Simulation summary

* solid Ta(C5Me5)(C7H7) (C7H7 has SMILES C1=CC=C[CH-]C=C1), molecular crystal, space group Pnma, 4 formula units per primitive cell, an ordered model of a disordered crystal: PBE0-D4//rev-vdW-DF2 (remark: the same calculation in rev-vdW-DF2 missed its lab check on differences between like compounds) electronic sublimation energy (no vibrational corrections) 95.1 kJ/mol, latent heat of sublimation at 298 K, estimated by subtracting 2RT from the static energy 90.1 kJ/mol, D4 London dispersion contribution to the sublimation energy (no vibrations) 104.7 kJ/mol